Calculated properties

compound	space group	case	method	lattice constant a [Å]	lattice constant b [Å]	lattice constant c [Å]	mean distance from the doped site to its nearest neighbour [Å]	change in volume per atom [%]
BaPdI4O12	P1	F substituting for O (site 4 of 12), 8.33% F	HSE	5.944	7.413	8.542	2.401	3.735